CuSc<sub>2</sub>Zn (#123) by r²SCAN -> optical absorption per unit volume of a small spherical particle in water between 400 and 700 nm 21 μm²/μm³, optical absorption per unit volume of a small spherical particle in water between 700 and 1350 nm 10 μm²/μm³